DFT results

Within revTPSS, a nitrogen atom occupying an oxygen lattice site (NO) (site 2 of 5) in monoclinic GeSiO4 [#5] (1/24 substitution) is found to have a total spin magnetic moment of the cell of 1 μB and a highest spin moment of any atom of 0.597 μB.
A neutral lanthanum antisite on the nickel site (LaNi) in rhombohedral La2NiZnO6 [#148] (simulation box of 40 atoms) was studied in DFT (PBE), where its total spin magnetic moment of the cell equals 1 μB and its highest spin moment of any atom equals 0.092 μB.
Within hybrid DFT (HSE06), a copper atom occupying a magnesium lattice site (CuMg) in trigonal MgMnMo2N4 [#164] (1/4 substitution) (remark: doubtful) is found to have a total spin magnetic moment of the cell of 19 μB.
Within DFT (PBE), a neutral Al vacancy in LaYAl2O6 [R32] (40-atom cell) is found to have a total spin magnetic moment of the cell of 2.999 μB and a highest spin moment of any atom of 0.363 μB.
A tin atom occupying a bismuth lattice site (SnBi) in orthorhombic BiSbS2I2 [#26] (1/4 substitution) was studied in PBE+D3(BJ) (remark: doubtful: the moment doesn't fit the electron count, so bands are partly filled on this k-mesh), where its total spin magnetic moment of the cell equals 0.665 μB and its highest spin moment of any atom equals 0.139 μB.
Within DFT (PBE), Zr substituting for Ti in TiVO3 [R3c] (1 in 8) is found to have a total spin magnetic moment of the cell of 0.000 μB and a highest spin moment of any atom of 1.855 μB.
Within DFT (LDA), Sb substituting for Hf in HfSnS4 [P-3m1] (11.1% Sb) (remark: doubtful) is found to have a total spin magnetic moment of the cell of 0.486 μB and a highest spin moment of any atom of 0.059 μB.
A neutral Cd-on-P antisite in BaCd2P2 [P-3m1] (30-atom cell) was studied in DFT (r2SCAN) (remark: doubtful: the moment doesn't fit the electron count, so bands are partly filled on this k-mesh), where its total spin magnetic moment of the cell equals 0.783 μB and its highest spin moment of any atom equals 0.079 μB.
Within DFT (LDA), a neutral copper interstitial defect (Cu_i) in trigonal WMo3SSe7 [#156] (simulation box of 36 atoms) (remark: doubtful) is found to have a total spin magnetic moment of the cell of 0.000 μB and a highest spin moment of any atom of 0.000 μB.
Within hybrid DFT (HSE06), an iodine atom occupying a selenium lattice site (I_Se) (3-fold site) in hexagonal Nb4VSe8 [#194] (1/16 substitution) is found to have a total spin magnetic moment of the cell of 3.828 μB and a highest spin moment of any atom of 1.993 μB.
Within DFT (PBEsol), a neutral nitrogen monovacancy (VN) (next to 1 Ge and 3 Mg) in trigonal MgGeN2 [#156] (36-atom supercell, -2.25% in-plane biaxial strain, (0001)-oriented in the ordered crystal's frame) (remark: doubtful: the moment doesn't fit the electron count, so bands are partly filled on this k-mesh) is found to have a total spin magnetic moment of the cell of 0.777 μB and a highest spin moment of any atom of 0.035 μB.
Within DFT (PBE), a neutral germanium monovacancy (VGe) (site 2 of 3) in monoclinic SnGe3Si2N8 [#6] (simulation box of 28 atoms) (remark: doubtful: the moment doesn't fit the electron count, so bands are partly filled on this k-mesh) is found to have a total spin magnetic moment of the cell of 2.913 μB and a highest spin moment of any atom of 0.628 μB.